First-principles data

According to LAK on r²SCAN geometries, an O atom (bonded to 1 In and 2 Ga; 3.99 Å from the defect) at interstitial H (charge +1; as a hydroxyl; nearest metals Zn at 2.3 Å, Zn at 2.4 Å, Ga at 2.5 Å, Ga at 2.8 Å and In at 3.2 Å) in a-InGaZnO₄ model prepared by cooling at 270 K/ps (remark: such values missed their lab check; a learned potential made the glass) has a quadrupole coupling C_Q of ¹⁷O of -2.82 MHz.